Relaxed structures from a DFT study of one impact of a neutral 25 eV Ar atom on Si(100)-(2×1), with one Cl on each dimer atom, after 3.4 exchanges per nm² of Cl for F; incident along the normal, on a line that passes 1.55 Å from F 1.5 Å above the top and 1.89 Å from Si at the top

They can include metastable forms, forms that only their symmetry keeps from distorting, and reference structures, such as a clean host or a free molecule. Many lattices were held, and may come from another functional. Learned potentials proposed many of the starting structures, and made any amorphous part.

A slab (8 Cl, 8 F, 32 H and 144 Si atoms), relaxed in r2SCAN with the first 64 atoms held:
192
Lattice="10.8715 10.8715 0 -10.8715 10.8715 0 0 0 27.6" pbc="T T F"
H 0.805 0.805 2.004
H 1.913 1.913 2.004
H -1.914 3.522 2
H 3.523 3.523 2.004
H -0.804 4.632 2
H 4.63 4.63 2.004
H -4.63 6.241 2.004
H 0.804 6.24 2
H 6.241 6.241 2.004
H -3.523 7.348 2.004
H 1.914 7.35 2
H 7.348 7.348 2.004
H -7.35 8.958 2
H -1.913 8.959 2.004
H 3.522 8.958 2
H 8.959 8.959 2.004
H -6.24 10.068 2
H -0.805 10.066 2.004
H 4.632 10.068 2
H 10.066 10.066 2.004
H -4.632 11.675 2
H 0.805 11.677 2.004
H 6.24 11.675 2
H -3.522 12.786 2
H 1.913 12.784 2.004
H 7.35 12.786 2
H -1.914 14.393 2
H 3.523 14.395 2.004
H -0.804 15.503 2
H 4.63 15.502 2.004
H 0.804 17.111 2
H 1.914 18.221 2
Si 0 0 2.927
Si -2.718 2.718 2.927
Si 2.718 2.718 2.927
Si -5.436 5.436 2.927
Si 0 5.436 2.927
Si 5.436 5.436 2.927
Si -8.154 8.154 2.927
Si -2.718 8.154 2.927
Si 2.718 8.154 2.927
Si 8.154 8.154 2.927
Si -5.436 10.872 2.927
Si 0 10.872 2.927
Si 5.436 10.872 2.927
Si -2.718 13.589 2.927
Si 2.718 13.589 2.927
Si 0 16.307 2.927
Si -1.359 1.359 4.286
Si -4.077 4.077 4.286
Si 1.359 4.077 4.286
Si -6.795 6.795 4.286
Si -1.359 6.795 4.286
Si 4.077 6.795 4.286
Si -9.513 9.513 4.286
Si -4.077 9.513 4.286
Si 1.359 9.513 4.286
Si 6.795 9.513 4.286
Si -6.795 12.231 4.286
Si -1.359 12.231 4.286
Si 4.077 12.231 4.286
Si -4.077 14.948 4.286
Si 1.359 14.948 4.286
Si -1.359 17.666 4.286
Si -2.725 5.443 5.628
Si -0.007 8.16 5.628
Si -8.16 10.878 5.628
Si 2.711 10.878 5.628
Si -5.442 13.596 5.628
Si 5.429 13.596 5.628
Si -2.725 16.314 5.628
Si -0.007 19.032 5.628
Si -0.008 2.726 5.652
Si 2.71 5.443 5.653
Si -5.444 8.162 5.652
Si 5.428 8.162 5.652
Si -2.725 10.88 5.652
Si 8.146 10.88 5.652
Si -0.008 13.598 5.652
Si 2.71 16.315 5.653
Si -1.381 4.1 6.997
Si -4.071 6.789 6.998
Si 1.336 6.817 6.997
Si -6.817 9.536 6.997
Si -1.353 9.507 6.998
Si 4.055 9.536 6.997
Si -9.507 12.225 6.998
Si 1.364 12.225 6.998
Si -4.1 12.253 6.997
Si 6.772 12.253 6.997
Si -6.788 14.943 6.998
Si 4.083 14.943 6.998
Si -1.381 14.972 6.997
Si -4.071 17.661 6.998
Si 1.336 17.689 6.997
Si -1.353 20.379 6.998
Si -2.759 2.76 8.352
Si -5.424 5.425 8.356
Si -0.038 5.475 8.354
Si -2.703 8.14 8.354
Si -8.195 8.195 8.352
Si 2.676 8.195 8.352
Si -10.859 10.86 8.356
Si -5.474 10.91 8.354
Si 0.012 10.86 8.356
Si 5.398 10.91 8.354
Si -8.139 13.575 8.354
Si -2.759 13.631 8.352
Si 2.732 13.575 8.354
Si -5.424 16.296 8.356
Si -0.038 16.346 8.354
Si -2.703 19.011 8.354
Si -1.376 1.377 9.626
Si 1.347 4.09 9.627
Si -6.812 6.812 9.626
Si 4.06 6.812 9.626
Si -4.089 9.526 9.627
Si 6.783 9.526 9.627
Si -1.376 12.248 9.626
Si 1.347 14.962 9.627
Si -4.092 4.094 9.795
Si -1.372 6.81 9.795
Si -9.528 9.529 9.795
Si 1.344 9.529 9.795
Si -6.808 12.245 9.795
Si 4.063 12.245 9.795
Si -4.092 14.965 9.795
Si -1.372 17.681 9.795
Si -0.018 2.737 10.952
Si 2.7 5.455 10.952
Si -5.454 8.172 10.952
Si 5.418 8.172 10.952
Si -2.736 10.891 10.952
Si 8.135 10.891 10.952
Si -0.018 13.608 10.952
Si 2.7 16.326 10.952
Si -2.735 5.455 11.187
Si -0.017 8.172 11.187
Si -8.171 10.89 11.187
Si 2.701 10.89 11.187
Si -5.453 13.608 11.187
Si 5.419 13.608 11.187
Si -2.735 16.326 11.187
Si -0.017 19.044 11.187
Si 1.275 1.441 12.435
Si -1.312 4.034 12.433
Si 3.995 4.161 12.435
Si 1.403 6.749 12.435
Si -4.161 6.877 12.435
Si 6.711 6.877 12.435
Si -6.748 9.47 12.434
Si 4.124 9.47 12.434
Si -1.441 9.597 12.435
Si 9.431 9.597 12.435
Si -4.033 12.185 12.435
Si 6.839 12.185 12.435
Si 1.275 12.312 12.435
Si -1.312 14.905 12.434
Si 3.995 15.033 12.435
Si 1.403 17.621 12.435
Si -0.526 0.526 13.644
Si -2.236 2.238 13.634
Si 2.198 3.238 13.637
Si 0.49 4.947 13.64
Si -5.961 5.962 13.644
Si 4.91 5.962 13.644
Si -7.671 7.673 13.634
Si 3.2 7.673 13.634
Si -3.238 8.674 13.637
Si 7.634 8.674 13.637
Si -4.946 10.382 13.64
Si 5.926 10.382 13.64
Si -0.525 11.397 13.644
Si -2.236 13.109 13.634
Si 2.198 14.109 13.637
Si 0.49 15.818 13.64
F -0.141 0.14 15.158
F 0.114 5.32 15.16
F -5.577 5.575 15.158
F 5.295 5.575 15.158
F -5.321 10.755 15.16
F 5.55 10.755 15.16
F -0.141 11.011 15.158
F 0.114 16.192 15.16
Cl 2.697 2.738 15.577
Cl -2.748 2.751 15.566
Cl -8.184 8.187 15.566
Cl -2.739 8.174 15.577
Cl 2.688 8.187 15.566
Cl 8.133 8.174 15.577
Cl -2.748 13.623 15.566
Cl 2.697 13.61 15.577
